rVV10 run on TaMo2TiS8 (P-6m2), neutral S(Mo) defect, 36-site supercell finished: average nearest-neighbor outward relaxation at the defect site = 0.091 Å, largest host-atom relaxation distance = 0.165 Å